Simulation summary

A Ti atom (in C12H21O2Ti; bonded to 2 O and 5 C, and to O of the surface) of the adsorbed product of the step O-H* + Ti(C5Me5)(OMe)3 → O-Ti(C5Me5)(OMe)2* + MeOH on surface-hydroxylated anatase TiO<sub>2</sub>(001) (4.7 OH_t/nm²) (coverage 0.78 per nm²) was studied in r2SCAN ΔSCF on r2SCAN+rVV10 geometries (remark: its lab check passed, but had no case like this; the real surface's full reconstruction is left out; its calibration, in a metal, may not carry over; the product may have lower forms; less sure for a transition metal in a compound), where its BE(Ti 2p3/2) relative to E<sub>vac</sub> of the surface prior to adsorption (single-line experimental calibration) equals 461.95 eV.